Simulation summary

1. zinc metagermanate ilmenite, +1.5% shear strain between [1-100] and [0001]: LDA electron effective mass 0.24 electron masses
2. Hf2N (I41/amd): PET-OMat-S (machine-learned potential) volume 15.7 Å³ per atom
3. RuRhPtAl (F-43m), on the lattice of RuCoPtAl: SOGGA theoretical band gap 0.00 eV
4. monoclinic Ni2 Te6 V1 (C2/m): HSE theoretical band gap 0.00 eV
5. NpAl3 (Pm-3m), +4.5% uniaxial strain along [110], other dimensions held: SevenNet-0 (machine-learned potential) (remark: not the ground state; without LO-TO splitting) highest zone-center phonon 215 cm⁻¹
6. SrPbCu2As2 (P-3m1): PET-MAD-S 1.6 (machine-learned potential) bulk modulus 60 GPa
7. orthorhombic C1 N2 V3 W1 (Imm2): PET-OMAD-S (machine-learned potential) lowest optical phonon at the zone centre (negative if imaginary) 78.22 cm⁻¹
8. orthorhombic Hf2 O6 Pb1 Sr1 (Imm2), -0.75% biaxial strain in the (100) plane: HSE longest distance from O to its first shell of neighbours 2.081 Å, strain normal to the (100) plane 0.513 %
9. anti-K2NiF4-type K4OBr2: HSE06@PBE theoretical smallest direct gap 2.482 eV
10. orthorhombic carbon bisulfide (Pbcn), at 2 GPa: HSE06+D3 theoretical smallest direct gap 3.574 eV
11. L12 PtNi3 (Pm-3m), +3% uniaxial strain along [110], other dimensions held: MEAM (force field) energy relative to the unstrained cell 10.28 meV/atom, uniaxial stress, positive in tension 8.707 GPa
12. monoclinic Be3 Ge4 Mg1 P8 (C2), -1.5% biaxial strain in the (001) plane: HSE longest distance from P to its first shell of neighbours 2.412 Å, strain normal to the (001) plane 0.831 %